DFT results

crystal  symmetry  system  method  remark  result
Rh4NiAl5  P4/mmm, #123  cell parameters taken from Co4NiAl5  PBEsol  -  electronic density of states near the Fermi level (within about 0.2 eV) 0.324 states/eV per atom
BaAgCl6  R-3m, #166  -  r2SCAN  -  electronic density of states near the Fermi level (within about 0.2 eV) 0.334 states/eV per atom
Ru3Co  Imm2, #44  -  HSE06  -  electronic density of states near the Fermi level (within about 0.2 eV) 0.612 states/eV per atom; DOS spin polarization near EF -8.00 %; highest spin moment of any atom 2.112 μ_B
Ca2Ti2O5  P4/mmm, #123  -  OFR2  -  electronic density of states near the Fermi level (within about 0.2 eV) 0.320 states/eV per atom
Rh3Co  Pm-3m, #221  -  PBEsol  -  electronic density of states near the Fermi level (within about 0.2 eV) 1.522 states/eV per atom; mean Fermi speed 3.355 10⁵ m/s; DOS spin polarization near EF 2.43 %; highest spin moment of any atom 1.779 μ_B; MAE per atom (> 0 for easy axis) 0.000 meV atom⁻¹; magnetocrystalline anisotropy constant K (K > 0 for an easy axis) 0.000 MJ/m³
Y5BSe4  I4/m, #87  -  TASK  -  electronic density of states near the Fermi level (within about 0.2 eV) 0.296 states/eV per atom
BaAl2SnO6  P4/mmm, #123  -  mBEEF  doubtful: the average over energy may be far from the value at the Fermi level itself, and can even change the other way  electronic density of states near the Fermi level (within about 0.2 eV) 0.127 states/eV per atom
NbCu7  Fm-3m, #225  ε_biax = +0.8% in the (001) plane  r2SCAN  doubtful  electronic density of states near the Fermi level (within about 0.2 eV) 0.444 states/eV per atom; highest spin moment of any atom 1.038 μ_B
CdMnOS  P4/nmm, #129  -  PBEsol+SOC  not the ground state  electronic density of states near the Fermi level (within about 0.2 eV) 0.304 states/eV per atom; highest spin moment of any atom 4.065 μ_B; maximum on-site orbital magnetic moment (absolute value) 0.011 μ_B
LaAu  Pm-3m  -  r2SCAN  -  electronic density of states near the Fermi level (within about 0.2 eV) 0.792 states/eV per atom; mean Fermi speed 6.076 10⁵ m/s; G_VRH 19.40 GPa; E_VRH 53.42 GPa; total energy with respect to the Pnma structure 61.84 meV atom⁻¹; Hill-averaged Poisson ratio 0.377
ordered Al0.5Ga0.5  R-3m, #166  -  HSE06  -  electronic density of states near the Fermi level (within about 0.2 eV) 0.335 states/eV per atom; mean Fermi speed 16.17 10⁵ m/s
CrFeIr2  P2/m, #10  -  PBEsol  -  electronic density of states near the Fermi level (within about 0.2 eV) 0.975 states/eV per atom; DOS spin polarization near EF 13.37 %; highest spin moment of any atom 1.301 μ_B
Mg7Sn  P-6m2  -  WC  doubtful  electronic density of states near the Fermi level (within about 0.2 eV) 0.458 states/eV per atom
CaInSn  P63/mmc, #194  under 1.5 GPa  HSE06  -  electronic density of states near the Fermi level (within about 0.2 eV) 0.255 states/eV per atom
NaCl-type mercuric oxide  -  under 4 GPa  MS1  -  electronic density of states near the Fermi level (within about 0.2 eV) 0.379 states/eV per atom; mean Fermi speed 3.217 10⁵ m/s
Ge2HgS2Te  P-3m1  -  r2SCAN  -  electronic density of states near the Fermi level (within about 0.2 eV) 0.151 states/eV per atom
NbCo4Ag5  P4/mmm, #123  -  PBEsol  -  electronic density of states near the Fermi level (within about 0.2 eV) 1.103 states/eV per atom; DOS spin polarization near EF -65.48 %; highest spin moment of any atom 1.773 μ_B
Ti4CoCu3  I4mm  -  HSE06  -  electronic density of states near the Fermi level (within about 0.2 eV) 0.529 states/eV per atom
Ga2As2Se3Te3  P2/m, #10  -  HSE06  -  electronic density of states near the Fermi level (within about 0.2 eV) 0.263 states/eV per atom
CdCuMg2O4  Pmm2, #25  -  vdW-DF-cx  -  electronic density of states near the Fermi level (within about 0.2 eV) 0.247 states/eV per atom; highest spin moment of any atom 0.001 μ_B
Sr5CaCd4  P4/mmm  +2% biaxial strain in the (001) plane  PBEsol  -  electronic density of states near the Fermi level (within about 0.2 eV) 0.820 states/eV per atom; strain energy per atom 3.512 meV atom⁻¹; mean in-plane stress (negative in compression) 0.854 GPa
CoNi4Al5  P3m1, #156  -  PBEsol  -  electronic density of states near the Fermi level (within about 0.2 eV) 0.694 states/eV per atom; DOS spin polarization near EF -22.09 %; highest spin moment of any atom 1.072 μ_B
WCrSi3C5  P3m1, #156  cell parameters taken from WTiSi3C5  r2SCAN  -  electronic density of states near the Fermi level (within about 0.2 eV) 0.232 states/eV per atom; DOS spin polarization near EF -2.32 %; highest spin moment of any atom 2.325 μ_B
Cu2CrI6  R3  -  optPBE-vdW  -  electronic density of states near the Fermi level (within about 0.2 eV) 0.942 states/eV per atom; DOS spin polarization near EF 28.78 %; highest spin moment of any atom 2.995 μ_B